Task: estimate the r²SCAN+D3(BJ) result for monoclinic Cu3TaSeS2Te (Cm).
Answer: calculated band-gap energy 1.65 eV

Task: estimate the PBEsol result for BeZnSi2As4 (I-4) (remark: without LO-TO splitting).
Answer: highest-frequency Γ mode without LO–TO splitting 515 cm⁻¹

Task: estimate the r²SCAN result for orthorhombic CaScGe2 (Amm2).
Answer: calculated band-gap energy 0.00 eV

Task: estimate the MACE-MPA-0 (machine-learned potential) result for CoCu5 (P4/mmm) (on the lattice of CoPt5).
Answer: min. optical phonon freq. at Γ (imag. as negative) 54.67 cm⁻¹